DFT results

| Formula | Space group | Case | Method | Remark | Result | experiment |
|---|---|---|---|---|---|---|
| monoclinic Cd4Zn2Se3Te3 | No. 8 | - | PET-MAD-S 1.6 (machine-learned potential) | - | G_H 16.69 GPa; Young's modulus (Voigt–Reuss–Hill average) 44.56 GPa | - |
| orthorhombic CrMoB4 | No. 71 | - | RPBE | - | DOS within ~0.4 eV of E_F 0.502 states/eV per atom; spin polarization around the Fermi energy 28.23 %; largest atomic spin magnetic moment 1.650 μB | - |
| orthorhombic Co9Cu | No. 38 | (010) surface plane, slab thickness = 18.8 Å | PBE | - | surface energy 2.5 J/m^2 | - |
| orthorhombic ordered In0.5Al0.5P | No. 26 | (010) surface plane, slab thickness = 6.9 Å | HSE06@PBE | doubtful: the step to a band edge, which was taken from another method's bands, may not hold here | E_vac − E_CBM 3.6 eV | - |
| Na2PdC2 | P-3m1 | P substituting for C, 1 in 12 | PBE | doubtful: it includes the strain energy of another functional's geometry | energy of substitution 0.7 eV | - |
| θ-TaN | P-6m2 | (11-20) surface, 5.9 Å film | PBE | - | work function 4.4 eV | TaN (phase not stated): work function 4.3 eV (film, approximate, gate metal) |
| orthorhombic TiNiSi2 | No. 31 | (100) surface plane, slab thickness = 5.7 Å | vdW-DF2 | doubtful: it includes the strain energy of another functional's geometry | surface energy 1.0 J/m^2 | - |
| tetragonal NbP | No. 109 | neutral V_P center, 36-atom simulation cell, P-rich chemical potentials | PBEsol | doubtful | formation energy E_f 4.3 eV | - |